Simulation summary

wz-AlN with a cation-site Sc concentration of 50%, (0001) layer, 0% biaxial strain, one quasi-random Al24Sc24N48 structure, lowest polarization-inversion path found with no constraint on the path, 48 formula units
functional: HSE06 on r2SCAN+rVV10 geometries
theoretical band gap (at the transition state): 2.86 eV

polar orthorhombic (Pca21) ZrO2 with Y on 6.25% of the cation sites and Nb on 6.25% of the cation sites, stress-free, one quasi-random Zr28Y2Nb2O64 cell
functional: HSE06 on r2SCAN+rVV10 geometries
remark: not checked against measurements
theoretical band gap (counting any defect levels): 4.69 eV

Cu4O3 (Fddd, no. 70)
functional: rev-vdW-DF2
remark: open d shells are described poorly without a U; on a k-mesh that can miss the band edges
theoretical band gap: 0.00 eV
expt.: Cu4O3 (paramelaconite, I41/amd): optical gap = 1.75 eV (298 K, approximate, sputtered film, direct allowed transition assumed, Tauc plot)

tetragonal P42/nmc phase of HfO2 with La (6.25% of cation sites) and Y (6.25% of cation sites), charge-balanced by vacancies on 3.12% of the O sublattice, 0 GPa, Hf28La2Y2O62 quasirandom supercell, single configuration
functional: hybrid DFT (HSE06)
remark: not checked against measurements; the tetragonal cell is distorted, and is tetragonal only on average
theoretical band gap (counting any defect levels): 5.91 eV

MgO in the rock-salt structure, (001)-oriented film under -1% biaxial strain, space group I4/mmm
functional: HSE06 on r2SCAN+rVV10 geometries
remark: not checked against measurements
theoretical band gap: 6.79 eV

the 180° domain wall on (10-10) in wurtzite BN, the zigzag inversion boundary IDB*, at +4% biaxial strain across the polar axis
functional: r2SCAN+rVV10
remark: not checked against measurements; small changes of the gap are unreliable
theoretical band gap (of a single domain, on the supercell's k-mesh): 6.05 eV
theoretical band gap (with the walls, on the supercell's k-mesh): 5.93 eV
valence band edge relative to a single domain's: 0.01 eV
conduction band edge relative to a single domain's: -0.10 eV

polar Pca2₁ Hf0.5Zr0.5O2 containing Pb on 6.25% of cation sites together with compensating O-site vacancies on 3.12% of O sites, 0 GPa, Hf15Zr15Pb2O62 quasirandom supercell, single configuration
functional: hybrid DFT (HSE06)
remark: not checked against measurements
theoretical band gap (counting any defect levels): 4.03 eV

monoclinic (P21/c) ZrO2 with Y on 12.5% of the cation sites and compensating vacancies on 3.12% of the O sites, with the dopants clustered on neighbouring sites, σ = 0, Zr28Y4O62 supercell
functional: HSE06 on r2SCAN+rVV10 geometries
remark: not checked against measurements
theoretical band gap (counting any defect levels): 5.12 eV

Sn-substituted HfO2 with the tetragonal P42/nmc structure and an Sn cation fraction of 6.25%, in-plane cell vectors of the polar phase's (111) plane scaled by -2% biaxial strain, own orientation of lowest energy, one special quasi-random Hf30Sn2O64 cell
functional: HSE06 on r2SCAN+rVV10 geometries
remark: not checked against measurements; the tetragonal cell is distorted, and is tetragonal only on average
theoretical band gap (counting any defect levels): 5.62 eV

monoclinic (P21/c) HfO2 with Ce on 6.25% of the cation sites, clamped to the polar phase's (111) plane at +1% biaxial strain, in its own lowest orientation, one quasi-random Hf30Ce2O64 cell
functional: r2SCAN+rVV10
remark: not checked against measurements; the monoclinic phase is strongly distorted
theoretical band gap (counting any defect levels): 2.43 eV

AbA/CaC/AcA/CbC-stacked 4-layer MoSe2, atomic planes listed from the bottom, A/B/C for anions and a/b/c for cations
functional: HSE06 on r2SCAN+rVV10 geometries
remark: not checked against measurements
theoretical band gap: 1.54 eV

zb-GaN:Zn,Ti with Zn on 12.5% and Ti on 12.5% of cation sites, 0 GPa, Ga36Zn6Ti6N48 quasirandom supercell, single configuration
functional: HSE06 on r2SCAN+rVV10 geometries
remark: this method missed its lab check
theoretical band gap (counting any defect levels): 2.95 eV

polar orthorhombic (Pca21) ZrO2 with Cr on 6.25% of the cation sites and compensating vacancies on 1.56% of the O sites, stress-free, one quasi-random Zr30Cr2O63 cell
functional: hybrid DFT (HSE06)
remark: not checked against measurements
theoretical band gap (counting any defect levels): 4.36 eV

wurtzite Al0.67Sc0.33N with Ga on 50% of the cation sites, stress-free, one quasi-random Ga24Sc16Al8N48 cell
functional: DFT (r2SCAN)
remark: the same calculation in HSE06 missed its lab check
theoretical band gap (counting any defect levels): 3.23 eV

La-doped monoclinic HfO2 (P21/c) with La on 6.25% of cation sites and charge-compensating vacancies on 1.56% of O sites, in-plane cell vectors of the polar phase's (111) plane scaled by +2% biaxial strain, own orientation of lowest energy, one special quasi-random Hf30La2O63 cell
functional: HSE06 on r2SCAN+rVV10 geometries
remark: not checked against measurements
theoretical band gap (counting any defect levels): 5.16 eV

brookite TiO2 with 4 Al for Ti and 2 O vacancies in 16 formula units, lowest in energy of the arrangements tried, relaxed to σ_ij = 0, P-1 space group
functional: HSE06 on r2SCAN+rVV10 geometries
remark: not checked against measurements; the brookite cell's phonons weren't tested
theoretical band gap: 4.22 eV

Bi-substituted, oxygen-deficient TiO2 (α-PbO2 type, 2 Ti replaced and 1 O removed per 16 f.u.), most stable of the configurations tested, unstressed, P1 space group
functional: HSE06 on r2SCAN+rVV10 geometries
remark: not checked against measurements; the α-PbO2-type cell is partly reconstructed; the α-PbO2-type cell's phonons weren't tested
theoretical band gap: 3.23 eV

polar Pca2₁ HfO2 containing Sm on 6.25% of cation sites together with compensating O-site vacancies on 1.56% of O sites, 0 GPa, Hf30Sm2O63 quasirandom supercell, single configuration
functional: HSE06 on r2SCAN+rVV10 geometries
remark: not checked against measurements; 4f levels left out
theoretical band gap (counting any defect levels): 4.91 eV

polar o-Hf0.5Zr0.5O2 co-doped on the cation sublattice with Sc (12.5%) and Nb (12.5%), no applied stress, one quasirandom Hf12Zr12Sc4Nb4O64 supercell, single-domain homogeneous reversal, Pbcm-mediated, O crossing from one side of the cation planes to the other
functional: HSE06 on r2SCAN+rVV10 geometries
theoretical band gap (at the transition state): 4.54 eV

zinc-blende-type Al0.67Sc0.33N alloyed with Y at a cation fraction of 12.5%, 0 GPa, Al26Sc16Y6N48 quasirandom supercell, single configuration
functional: DFT (LDA)
remark: the same calculation in HSE06 missed its lab check
theoretical band gap (counting any defect levels): 2.38 eV

polar Pca2₁ HfO2 containing Al on 6.25% of cation sites together with compensating O-site vacancies on 1.56% of O sites, in-plane cell vectors of the polar phase's (001) plane scaled by +3% biaxial strain, own orientation of lowest energy, one special quasi-random Hf30Al2O63 cell
functional: HSE06 on r2SCAN+rVV10 geometries
remark: not checked against measurements
theoretical band gap (counting any defect levels): 5.31 eV

Cr-doped layered hexagonal AlN (41.7% of cation sites, layers held flat), 0 GPa, Al28Cr20N48 quasirandom supercell, single configuration
functional: HSE06 on r2SCAN+rVV10 geometries
remark: this method missed its lab check; an electronic state is unsure; a structure has almost no gap, so the k-mesh may be too coarse
theoretical band gap (counting any defect levels): 1.11 eV

P-doped wurtzite Al0.67Sc0.33N (4.17% anion substitution), 0 GPa, Al32Sc16P2N46 quasirandom supercell, single configuration
functional: DFT-PBEsol
remark: the same calculation in HSE06 missed its lab check
theoretical band gap (counting any defect levels): 2.21 eV

Hf-alloyed SrTiO3 perovskite with 1 Hf on the Ti sublattice per 4 formula units, epitaxial (111) film, -2% in-plane biaxial strain, P1 symmetry
functional: HSE06 on r2SCAN+rVV10 geometries
remark: not checked against measurements; for one orientation of the dopants
theoretical band gap: 3.63 eV